Simulation summary

Task: estimate the DFT-HSE06 result for AlNbO4 (P21212).
Answer: calculated maximum bandgap in the neighbourhood of the Fermi energy 3.869 eV and calculated energy gap between occupied and unoccupied states 3.869 eV

Task: estimate the DFT-r2SCAN result for the tetragonal Nb₈Au (101) surface (No. 139) (12.7-Å-thick slab).
Answer: surface energy σ 2.5 J/m^2

Q: What does DFT-r2SCAN give for Cd substituting for Al in AlSb (Pa-3) (1 in 16)?
A: The lattice parameter a is 7.578 Å, the average nearest-neighbor distance at the 4-coordinate dopant site is 2.828 Å and the per-atom volume change ΔV/V0 is 0.471 %.

Task: estimate the SevenNet-l3i5 (machine-learned potential) result for MgZr3Ti2 (P4/mmm).
Answer: polycrystalline shear modulus in the Voigt-Reuss-Hill approximation 18.34 GPa, modulus of elasticity (Hill average) 51.48 GPa, single-crystal elastic constant C11 113.8 GPa, single-crystal elastic constant C12 75.33 GPa, single-crystal elastic constant C13 80.01 GPa and single-crystal elastic constant C33 103.9 GPa

Task: estimate the vdW-DF3-opt1 result for the monoclinic Mg₂PdAu₆ (010) surface (No. 12) (7.9-Å-thick slab) (remark: doubtful: it includes the strain energy of another functional's geometry).
Answer: surface energy σ 1.4 J/m^2

Task: estimate the DFT (LDA) result for the hexagonal RbZnP (112̄0) surface (No. 194) (8.1-Å-thick slab).
Answer: electron affinity χ 2.5 eV

Q: What does PET-OMat-S (machine-learned potential) give for Hf4NbC5 (I4/m)?
A: The polycrystalline shear modulus in the Voigt-Reuss-Hill approximation is 177.8 GPa, the modulus of elasticity (Hill average) is 428.6 GPa, the single-crystal elastic constant C11 is 504.5 GPa, the single-crystal elastic constant C12 is 120.3 GPa, the single-crystal elastic constant C13 is 103.9 GPa and the single-crystal elastic constant C33 is 518.0 GPa.

Task: estimate the DFT-r2SCAN result for monoclinic ordered Rb₄PtAs₁.₅P₀.₅ (No. 8).
Answer: ΔEf -0.5 eV per atom